| compound | theory | remark | dissociation energy at 0 K [eV] |
|---|---|---|---|
| gas-phase dissociation Si(nPr)F3⁻ → Si(nPr)F2⁻ + F | ωB97M-V//ωB97X-D3(BJ) | not checked against measurements; the ion is at best metastable; a dipole-bound anion wouldn't show in this basis | 4.41 |
| gas-phase elimination of atomic fluorine from LaF2⁺ yielding LaF⁺ | ωB97M-V//ωB97X-D3(BJ) | not checked against measurements | 6.54 |